amorphous InGaZnO$_{4}$ quenched at 3 K/ps, O atom (neighbours Ga at 1.95 Å (which has 5 O), Zn at 2.00 Å (5 O), In at 2.15 Å (5 O), In at 2.37 Å (6 O)), pristine structure from quench run 1; HSE06 ΔSCF on r2SCAN geometries (remark: not checked against measurements; a learned potential made the glass); ΔBE(O 1s) relative to the O mean in the defect-free film -0.27 eV
α-cristobalite SiO$_{2}$(101) surface with 4.9 single silanol groups per nm², O atom (in C4H12NO3Si; bonded to H and O; accepting 2 H bonds from O, donating an H bond to O) of the adsorbed product of the step O-SiMe2(NMe2)* + O3 → O-SiMe2(NMeCH2-OOOH)* (earlier: SiMe2(NMe2)2 binds at O-H and loses NMe2 as HNMe2), at a coverage of 0.61/nm²; PBEsol ΔSCF on r2SCAN+rVV10 geometries (remark: not checked against measurements; the product may have lower forms; less sure, as electrons probably drifted into a level that the hole pulls down); O 1s BE shift (reference: O attached to O in O$_{3}$ vapor) -2.16 eV